First-principles data

r2SCAN+rVV10 shifted to the HSE06 gap gives Li2InGaTe4 [I-4] a calculated onset above band gap of 0.10 eV, an onset of direct absorption at 10 per μm of 2.92 eV, a direct absorption at 589 nm of 0.00 per μm and an efficiency of an ideal solar cell 0.5 μm thick by direct absorption of 11.3 %.

r2SCAN predicts that RhCu7 [No. 225] has a bulk modulus of 176 GPa.